We ran PBE on VTaK2O6 (space group No. 123) and found that its ρ_calc is 5.524 g cm⁻³, its mean nearest-neighbour distance is 2.096 Å, its a-axis length is 3.950 Å, its c-axis length is 7.824 Å and its ⟨d⟩ from the V site to its 6 NNs is 1.945 Å.

When face-centered cubic Ti is calculated with PBEsol, the ρ_calc is 4.766 g cm⁻³, the mean nearest-neighbour distance is 2.868 Å, the a-axis length is 4.056 Å and the ⟨d⟩ from the Ti site to its 12 NNs is 2.868 Å. Experiment gives Ti (fcc, Fm-3m) a = 4.02 Å (film, nanostructure, nanocrystalline, initial growth stage, ion-beam sputtered). Experiment gives Ti (α, hexagonal close-packed, P63/mmc) a density of 4.51 g/cm³ (298 K).